Computed values

| Crystal | Symmetry | System | Functional | Remark | Result |
|---|---|---|---|---|---|
| surface reaction Si$_3$H$_8$* → SiH$_3$SiH$_2$* + SiH$_3$* over Si-terminated tetragonal MoSi$_2$(112) pre-covered by 6.5 Br atoms per square nanometre | - | A = 1.24 nm² | harmonic transition-state theory on optB88-vdW//rev-vdW-DF2 | the same calculation in rev-vdW-DF2 missed its lab check on clean surfaces' barriers; the layer has a lower arrangement that the search missed; the barrier may be too high, as the path starts above the reactants' lowest state; the surface itself rearranges; the layer rearranges into a higher form than its reference, and a lower one may exist | log10(reaction probability per collision from the gas) at 300 °C, site blocking by the layer ignored -17.8 |
| the reaction TiI4(g) + 1/2 Si2Cl6(g) + 7/2 H2(g) → TiSi(s) + 3 HCl(g) + 4 HI(g) | - | - | RPBE//rev-vdW-DF2 | this method missed its lab check, putting depositions too far uphill | reaction energy without zero-point or thermal corrections 4.89 eV; free energy change of the reaction at 200 °C, 1 bar of each gas 3.37 eV; free energy change of the reaction at 300 °C, 1 bar of each gas 3.07 eV; free energy change of the reaction at 400 °C, 1 bar of each gas 2.79 eV |
| anatase TiO$_2$/HfO$_2$ (100) superlattice | - | 2/2 superlattice, fully relaxed, space group P2/c, axes of the ideal anatase cell | PBEsol | the same calculation in PBEsol on the r2SCAN+rVV10 structure missed its lab check; functionals give different space groups | ε$_∞$ along a 5.39; optical dielectric constant along the b axis 5.15; optical dielectric constant along the c axis 5.05 |
| amorphous Ga-Zn mixed oxide with a molar Ga-to-Zn ratio of 2:1 | - | O atom (neighbours Ga at 1.84 Å (which has 4 O), Zn at 1.92 Å (5 O), Zn at 2.02 Å (4 O), Zn at 2.18 Å (4 O)), pristine structure from quench run 6, 1 eV line broadening, absolute energy scale set by the measured peak of ZnO | LAK with a full core hole on r²SCAN geometries | not checked against measurements; a learned potential made the glass | absolute height of the 1st of 5 peaks in the oxygen K-edge absorption spectrum 0.98 Mb; O K-edge XAS peak cross-section (peak 2 of 5) 0.83 Mb; O K-edge absorption cross section at the 3rd of 5 peaks 0.79 Mb; cross section at the 4th of 5 maxima in the O K-edge XANES 0.55 Mb; cross section at the 5th of 5 maxima in the O K-edge XANES 0.40 Mb |
| the gas-phase ion-pair formation e⁻ + Zr(MeCp)(OMe) → Zr(OMe)⁺ + MeCp⁻ + e⁻ | - | - | CCSD(T)//ωB97X-D3(BJ) | not checked against measurements | thermochemical onset at 0 K 8.89 eV |
| an adatom of Sn on free-standing monolayer phosphorene | - | - | HSE06 | such values missed their lab check | trap level E$_t$ − E$_v$ (+/0) 0.69 eV; trap depth E$_c$ − E$_t$ (+/0) 0.91 eV; CTL (+1/0) w.r.t. vacuum -4.77 eV; trap level E$_t$ − E$_v$ (0/-) 1.92 eV; trap depth E$_c$ − E$_t$ (0/-) -0.32 eV; CTL (0/-1) w.r.t. vacuum -3.54 eV |
| non-crystalline SiO$_2$ with 4.1 F atoms per square nanometre | - | etch step (*O)SiF3 + Cl2(g) → *OCl + SiClF3(g) (Cl2 breaking the last Si-O back bond; once the site has reacted with 2 HF), 1.45 nm² cell, Si site starting with 1.56, 1.57 and 1.57 Å bonds to F and one 1.60 Å bond to O | RPBE//r²SCAN+rVV10 | not checked against measurements; a better way to the gas may need less; one patch of a glass that a learned potential made; one site of one small amorphous model; the surface is metastable, as it has a lower form | E$_{des}$ of the gaseous product -0.37 eV |
| CF$_3$CHCHC(CF$_3$)O(ads) → CF$_3$CCHC(CF$_3$)O(ads) + H(ads) on Al/Cu-terminated θ-CuAl$_2$(101) | - | - | harmonic transition-state theory on optB88-vdW//rev-vdW-DF2 | the same calculation in rev-vdW-DF2 missed its lab check on barriers | lg(k$_{rev}$/s⁻¹) at 300 °C, site-normalised, unit coverages 2.9; log10 of the fraction of gas-phase collisions with the surface that lead to reaction at 300 °C 0.0 |
| non-crystalline Al$_2$O$_3$ carrying 7.2 OH per nm² of surface | - | O atom (bonded to C and Hf; O-C 1.43 Å, O-Hf 1.97 Å; one of 2 alike) of intact adsorbed Hf(OtBu)4, at a coverage of 0.45/nm² | r²SCAN ΔSCF on r²SCAN+rVV10 geometries | its lab check passed, but had no case like this; one small patch, and a learned potential made the glass; the surface is metastable, as it has a lower form; partly dissociated, with a bond stretched by over 18%; a bond of the surface opens | O 1s core-level binding energy (CLBE, from the surface's pre-adsorption vacuum level, aligned to one measured peak) 535.43 eV; O 1s binding energy shift relative to the substrate peak -0.60 eV; initial-state contribution to the substrate-referenced oxygen 1s binding-energy shift -0.31 eV; core-hole screening contribution to the O 1s BE shift relative to the substrate signal -0.29 eV |
| HfO$_2$ (polar orthorhombic Pca2₁) doped with Tb on 6.25% of the cation sublattice and charge-balanced by vacancies on 1.56% of O sites | - | 0 GPa, Hf$_{30}$Tb$_2$O$_{63}$ quasirandom supercell, single configuration, single domain, 1-axis on the long axis, 3-axis on the polarization vector as defined from cubic fluorite | LDA | not checked against measurements | piezoelectric strain coefficient d$_{33}$ -2.7 pm/V; piezoelectric strain coefficient d$_{31}$ -0.8 pm/V; piezoelectric strain coefficient d$_{32}$ -2.1 pm/V; piezoelectric strain coefficient d$_{15}$ -1.3 pm/V; piezoelectric strain coefficient d$_{24}$ 7.6 pm/V; thin-film piezoelectric coefficient d33,f along c, substrate-clamped -3.77 pm/V |
| TiH$_2$I$_2$ + H$_2$ → TiH$_3$I + HI (gas-phase protonolysis) | - | - | CCSD(T)//ωB97X-D3(BJ) | the same calculation in ωB97M-V missed its lab check on transition metals' reaction enthalpies | molar reaction enthalpy Δ$_r$H at T = 298 K 197.4 kJ mol⁻¹ |
| HfZrO$_4$ (hafnium zirconium oxide) | Pc | complex of a silicon dopant on a hafnium site and the oxygen self-interstitial, polar orthorhombic phase, Hf and Zr in alternate (001) planes, charge -1, spin 1/2, about C1 symmetry, nucleus: Si with 6 O at 1.74 to 2.01 Å, part of the defect, 1.75 Å from the atom with the most spin | PBEsol on HSE06 geometries | this charge is never the stable one; the isotropic part lacks core polarization | Fermi-contact hyperfine coupling a for silicon-29 15.8 MHz; anisotropic ²⁹Si hyperfine constant b (A∥ = a + 2b) -0.94 MHz |
| orthorhombic intermetallic CaAg$_2$ | Imma | - | RPBE | not checked against measurements | ρλ along the a axis at constant λ 12.6 ×10⁻¹⁶ Ω m²; resistivity–mean free path product for transport along b, constant-λ approximation 20.3 ×10⁻¹⁶ Ω m²; ρ₀λ product along c (constant mean free path approximation) 16.0 ×10⁻¹⁶ Ω m²; ρλ averaged over directions at constant λ 15.7 ×10⁻¹⁶ Ω m² |
| reaction Rh(acac)(cod)* → Rh(cod)* + acac* on Rh(111) precovered with 4.5 C2H5 per nm² | - | 1.57 nm² cell, acac: acetylacetonate, cod: 1,5-cyclooctadiene | optB88-vdW//rev-vdW-DF2 | the same calculation in rev-vdW-DF2 missed its lab check on clean surfaces' barriers; the barrier may be too high, as the path starts above the reactants' lowest state | activation energy (E$_a$) relative to the adsorbed reactant state 1.70 eV; transition-state energy relative to the gas-phase reactant 0.63 eV |
| gas-phase reaction HfCpCl3 + Si(OH)(NH2)3 → Hf(OSi(NH2)3)CpCl2 + HCl | - | second reactant: a molecular model of a silanol on nitride; surface modeled: silicon nitride | PBE0-D3(BJ)//ωB97X-D3(BJ) | not checked against measurements; the new group bends back onto the metal, which a surface may not allow | molar reaction enthalpy Δ$_r$H at T = 298 K -15.1 kJ mol⁻¹ |
| Mn single atom + V_S(top) in free-standing 1T-SnS$_2$ monolayer | - | - | HSE06+rVV10 on r²SCAN+rVV10 geometries | the same calculation in r2SCAN+rVV10 missed its lab check; may not be converged | energy at the top of the pass-through barrier, relative to the atom far from the sheet -1.62 eV; energy of the penetration transition state referenced to the adatom on the pristine sheet 1.21 eV |
| amorphous phase of InGaZnO$_4$ (270 K/ps quench) | - | In atom (neighbours O at 2.05, 2.06, 2.10, 2.21 and 2.22 Å; nearest metal Ga at 3.30 Å; 6.01 Å from the defect) at an O vacancy holding one H (charge 0; as H on metal; the missing O was bonded to 2 In and 1 Ga; nearest metals In at 2.0 Å, In at 2.1 Å, Ga at 2.2 Å, Ga at 3.4 Å and In at 3.5 Å) | r²SCAN | a learned potential made the glass; the structure isn't a minimum in HSE06; this form is never the stable one in HSE06 | integrated s spin density within the atom's PAW sphere 0.001 electrons; α minus β p-electron population in the atom's PAW sphere 0.002 electrons; d component of the site-projected spin magnetisation (PAW sphere) 0.001 electrons |
| non-crystalline In–Ga–Zn oxide with [In]:[Ga]:[Zn] = 1:3:2 | - | Ga atom (bonded to 4 O at 1.83 to 1.88 Å), defect-free quenched configuration #8 | r²SCAN with semicore states | such values missed their lab check; a learned potential made the glass | ⁷¹Ga quadrupolar coupling constant C_Q 12.0 MHz |
| ferroelectric orthorhombic HfO$_2$ | - | complex of a nitrogen dopant on an oxygen site and a nitrogen dopant on an oxygen site, most stable geometry for each charge state | DD-r²SCAN | the supercell may bias an open shell's anisotropy; not checked against measurements | lowest principal value of the elastic dipole tensor for q = +3, E$_F$ = E$_{VBM}$ (positive = expansive) 10.7 eV; elastic dipole P$_{mid}$ (intermediate eigenvalue, positive for outward expansion of the crystal), charge +3, E$_F$ = VBM 14.0 eV; P$_{max}$(q = +3, E$_F$ = E$_{VBM}$), largest eigenvalue of the elastic dipole tensor (positive = expansion) 23.7 eV |
| 3C-SiC | F$\bar{4}$3m | interstitial nitrogen, polytype 3C, defect charge -1, local symmetry C1 | r²SCAN | - | N–C bond length at the defect 1.426 Å; total spin magnetic moment 0 Bohr magnetons |
| Sb monomer on bare InP(110) | - | - | rev-vdW-DF2 | not checked against measurements | adsorption energy relative to the free atom (negative = bound) -2.181 eV |
| wurtzite AlN with P on 4.17% of the anion sites | - | stress-free, Al48P2N46 cell, uniform polarization reversal through the layered hexagonal structure | HSE06 on r²SCAN+rVV10 geometries | - | calculated band-gap energy (at the transition state) 4.09 eV |
| monoclinic ZrO$_2$ | - | complex of a carbon dopant on an oxygen site and a silicon dopant on a zirconium site, charge +1, spin 1/2, on the O site with 4 Zr at a mean 2.21 Å, about C1 symmetry, nucleus: Si with 3 O at 1.64 to 1.67 Å and 1 C at 1.86 Å, part of the defect, 1.86 Å from the atom with the most spin | HSE06 | this charge is never the stable one; the isotropic part lacks core polarization | ²⁹Si A-tensor principal component of least magnitude 32.6 MHz; intermediate-magnitude principal value of the ²⁹Si hyperfine tensor 41.7 MHz; largest-magnitude principal value of the ²⁹Si hyperfine tensor 43.8 MHz |
| clean (101) surface of anatase TiO$_2$ | - | reaction Ti* + Hacnac(g) → Ti(acnac)* + H* (on O) (acnac = 4-iminopent-2-en-2-olate) at a top Ti atom (originally bonded to 5 O), cell area 1.55 nm² | r²SCAN+rVV10 | not checked against measurements; a state may be metastable | ligand uptake energy (negative = exothermic) -1.44 eV |
| amorphous Ga-Zn oxide (Ga:Zn = 5:1) | - | Ga atom (bonded to 4 O; 3.74 Å from the defect) at an O vacancy (charge +2; the missing O was bonded to 3 Ga; nearest metals Ga at 1.6 Å, Ga at 2.2 Å, Ga at 2.6 Å, Ga at 3.3 Å and Ga at 3.4 Å) | r²SCAN | not checked against measurements; a learned potential made the glass; includes a lasting rearrangement of the glass; without the cell's charged background, about 0.2 eV higher per unit of positive charge; with the core hole its sign may differ | initial-state contribution to the Ga 1s binding energy shift from the average over Ga atoms in the defect-free film 0.27 eV; change in the atom's initial-state Ga 1s binding energy on introducing the defect 0.08 eV |
| Cd single atom on a free-standing 1H-WSe$_2$ monolayer with a single O-for-Se substitution in the top Se layer | - | - | RPBE on r²SCAN+rVV10 geometries | the same calculation in r2SCAN+rVV10 missed its lab check | E$_{bind}$ at the most favourable binding site, free-atom reference, positive when bound -0.23 eV; energy at the top of the pass-through barrier, relative to the atom far from the sheet 6.48 eV; energy at the most stable site relative to an adatom on the pristine sheet 0.08 eV; energy of the penetration transition state referenced to the adatom on the pristine sheet 6.34 eV |
| O-precovered Ir(211) (7.3 O per nm²) with adsorbed IrF$_6$ | - | A = 1.09 nm² | RPBE//rev-vdW-DF2 | the same calculation in rev-vdW-DF2 missed its lab check on clean surfaces; the layer rearranges into a higher form than its reference, and a lower one may exist; an adsorbed state may be short-lived; it binds differently on the clean surface | change in adsorption energy relative to the clean surface (positive = weaker binding) 1.79 eV |
| B grain-boundary diffusion in the (11$\bar{2}$4)[1$\bar{1}$00] symmetric tilt GB of HCP Ru | - | - | RPBE | the same calculation in r2SCAN missed its lab check | Q ∥ [1$\bar{1}$00] (incl. any defect formation) 2.36 eV; Q ∥ [22$\bar{4}$$\bar{3}$] (incl. any defect formation) 1.91 eV; activation energy difference relative to bulk diffusion, along the easiest direction 0.24 eV; minimum Q$_{gb}$ plus segregation energy, relative to lattice diffusion -1.87 eV |
| gaseous ScMe2(OH) | - | name: hydroxodimethylscandium | binary-encounter-Bethe (BEB) theory on G0W0 levels//ωB97X-D3(BJ) | not checked against measurements | total electron ionization (EI) cross-section maximum 13.3 Å²; electron impact energy at maximum σ$_{ion}$ 72 eV |
| amorphous In2O3 | - | O atom (bonded to 3 In; 3.15 Å from the defect) at an O vacancy with one H 2.5 Å away (charge -1; as H on metal; the missing O was bonded to 3 In; the metals nearest to the vacant site are In at 1.7 Å, In at 2.0 Å, In at 2.5 Å, In at 3.3 Å and In at 4.0 Å) | LAK on r²SCAN geometries | such values missed their lab check; a learned potential made the glass; it may ionize in a larger cell; metals trap two of the electrons, and in HSE06 such forms are almost never as stable as charge +1 | C_Q (e²qQ/h) of ¹⁷O 4.16 MHz |
| gaseous TeMe(OSiMe3) | - | name: methyl(trimethylsiloxo)tellurium | G0W0@ωB97X-D3(BJ)//ωB97X-D3(BJ) | not checked against measurements | vertical ionization energy from occupied level 8 (counted from the HOMO, degenerate levels as one) 13.9 eV; vertical ionization energy from occupied level 9 (counted from the HOMO, degenerate levels as one) 14.4 eV; vertical ionization energy from occupied level 10 (counted from the HOMO, degenerate levels as one) 14.8 eV; vertical ionization energy from occupied level 11 (counted from the HOMO, degenerate levels as one) 15.9 eV; vertical ionization energy from occupied level 12 (counted from the HOMO, degenerate levels as one) 19.0 eV; vertical ionization energy from occupied level 13 (counted from the HOMO, degenerate levels as one) 22.0 eV |
| second transition state in the aqueous cleavage of the Zn-O bond of Zn(OH)(H2O)2-OZn(OH)(H2O)2 (a cluster model of an oxide of In, Ga, Zn or Sn, such as IGZO or ITO) by HF with H3O⁺ | - | 3 further explicit waters, etchant at 1 mol/L, its parts already together, a path on which the metal first binds the new group; at this point: Zn-O breaks | B3LYP-D4/C-PCM | - | modulus of the imaginary frequency ω$_i$ 99 cm^-1 |